Simulation summary

| formula | space group | case | functional | remark | result |
|---|---|---|---|---|---|
| Pd$_2$PtGe$_4$ | R$\bar{3}$m | - | GAM | doubtful: it includes the strain energy of another functional's geometry | formation energy -0.17 eV/atom |
| PtBa$_2$LiO$_6$ | Fm$\bar{3}$m | Pd$_{Pt}$ center, site fraction 1/4 | PBEsol | - | average DOS within approximately ±0.4 eV of the Fermi level 0.779 states/eV per atom |
| VTaIn$_6$O$_8$ | Pmm2 | - | r2SCAN0 | doubtful: it includes the strain energy of another functional's geometry | enthalpy of mixing ΔH$_{mix}$ from the Imm2 end members In$_3$VO$_4$ and In$_3$TaO$_4$ 7.850 meV/atom |
| ZnAg$_2$La$_3$ | P4/mmm | (101) facet, 10.6 Å thick | LDA | - | calculated band gap 0.00 eV |
| Fr3Cu3As2 | R-3m | Sn substituting for As, 1 in 8 | r2SCAN | - | total spin moment per cell 1 Bohr magnetons; maximum site-projected spin moment 0.134 Bohr magnetons |
| InCa$_3$O | P6$_3$/mmc | - | PBEsol | - | formation energy -1.44 eV/atom |
| B2 InPd | - | As$_{In}$ center, site fraction 1/16 | r2SCAN | doubtful | substitution energy 0.95 eV |
| Ca$_4$GeTeSe$_4$ | I4/m | - | PBEsol | - | formation energy -1.58 eV/atom |
| HfGeO$_4$ | P$\bar{4}$2$_1$m | (100) facet, 9.2 Å thick | WC | doubtful: it includes the strain energy of another functional's geometry | surface energy σ 1.21 J/m^2 |
| ordered Mg$_{0.25}$Zn$_{0.75}$Te | P3m1 | (11$\bar{2}$0) facet, 10.8 Å thick | r2SCAN | - | electron affinity χ 3.12 eV |
| NiAg2Cu4 | R3m | (11-20) surface, 4.0 Å film | r2SCAN | - | mean NN distance 2.458 Å; vertical distance between the film's topmost and bottommost nuclei 3.006 Å; separation of the closest pair of atoms 2.218 Å |
| Ni3Ti-type Pd$_3$Ti | - | Ru$_{Ti}$ center (site 1 of 2), site fraction 1/12 | MACE-MPA-0 (machine-learned potential) | - | substitution energy 3.22 eV |
| TiFeIrGa | F-43m | Ru substituting for Ir, 1 in 8 | r2SCAN+rVV10 | doubtful: it includes the strain energy of another functional's geometry | substitution energy 0.52 eV |
| La$_4$Ca$_2$As$_3$N$_2$ | I4/mmm | neutral V$_{As}$ center (8-fold site), vs. pure elements, 33 atoms/cell | r2SCAN+rVV10 | - | defect formation enthalpy ΔH$_f$ 4.50 eV |
| Sn$_2$Si$_3$C$_2$Ge$_3$ | C2 | Pb$_{Sn}$ center, site fraction 1/6 | PBEsol | - | substitution energy 0.77 eV |
| Ca2Fe2P2CN | Imma | - | r2SCAN | - | volumetric mass density 4.144 g/cm^3; mean NN distance 2.013 Å; a 5.111 Å; lattice parameter b 5.112 Å; cell length c 17.17 Å; average distance from N to the nearest atom 1.630 Å |
| Ti2Ga5 | P4/mbm | (100) surface, 4.5 Å film | PBEsol | - | average DOS within approximately ±0.2 eV of the Fermi level 1.216 states/eV per atom |
| AlGaS$_3$ | Cmc2$_1$ | neutral V$_{S}$ center (next to 3 Al and 1 Ga), supercell of 30 atoms | r2SCAN+D3(BJ) | - | average outward breathing displacement of the defect's nearest neighbours -0.113 Å; maximum atomic displacement in the host lattice 0.974 Å |
| NiIrCr | - | thin (010)-oriented layer, slab thickness of about 8 Å, surface indexed in the ordered cell | HISS | - | calculated band gap 0.00 eV |
| ordered Cd$_{0.6}$Hg$_{0.4}$Te | Cm | neutral Cd$_{Hg}$ center, supercell of 30 atoms | HSE06 | - | average outward breathing displacement of the defect's nearest neighbours -0.001 Å; maximum atomic displacement in the host lattice 0.004 Å |
| NbHfCN | P3m1 | Mo$_{Hf}$ center (next to 6 N), doped with 12.5% molybdenum | SOGGA | - | average DOS within approximately ±0.4 eV of the Fermi level 0.339 states/eV per atom |
| GaRuCaSr | Pm | - | PBEsol | - | V/N 30.1 A^3/atom |
| ordered In$_{0.25}$Ga$_{0.75}$Se | Pmm2 | Sb$_{Se}$ center (site 2 of 4), site fraction 1/16 | N12 | doubtful | total spin moment per cell 0.189 Bohr magnetons; maximum site-projected spin moment 0.039 Bohr magnetons |
| HgS | Pmmn | (100) facet, 8.4 Å thick | HSE06 | - | electron affinity χ 4.58 eV |